Formula  Symmetry  Case  Method  Result
HfPt12Sn3  P4/mmm, #123  -  r2SCAN meta-GGA  number of electrons in occupied 5d states per Hf atom 2.9; barycentre of the filled part of the Hf 5d band referenced to the Fermi energy -4.06 eV; number of electrons in occupied 5d states per Pt atom 9.0; barycentre of the filled part of the Pt 5d band referenced to the Fermi energy -3.58 eV; number of electrons in occupied 5s states per Sn atom 1.4; barycentre of the filled part of the Sn 5s band referenced to the Fermi energy -8.35 eV
CsAgZrSe2S  P21/m  -  r²SCAN+rVV10  formation energy per atom -1.31 eV per atom
Y3Zn4Sn4  Immm, #71  119Sn Mössbauer spectrum  r2SCAN meta-GGA  ⟨δ⟩ relative to CaSnO3 or SnO2 1.66 mm/s
TiV2W  P4/mmm  -  r2SCAN meta-GGA  mean Bader effective charge Q_B of Ti 0.94 e; mean Bader effective charge Q_B of V 0.26 e; mean Bader effective charge Q_B of W -1.47 e
Mg3InAl  Pnma  -  r2SCAN meta-GGA  distance between the nearest magnesium and aluminum atoms 2.97 Å; distance between the nearest magnesium and indium atoms 3.03 Å
Ti2NiAl3  P6_3/mmc, #194  -  r2SCAN meta-GGA  real part ε_1 of the complex permittivity for 633 nm light -0.55; imaginary relative permittivity (2nk) at 633 nm 22
C20H20CdN2O8  P-1  -  r²SCAN+rVV10  modulus of elasticity in shear 8.6 GPa; E 22.6 GPa; Poisson ratio 0.32; density 1.88 g/cm^3; bulk modulus of elasticity 18.1 GPa; A_U 5.3
TlCu2Se2  I4/mmm, #139  -  r2SCAN meta-GGA  barycentre of the filled part of the Se 4p band referenced to the Fermi energy -3.30 eV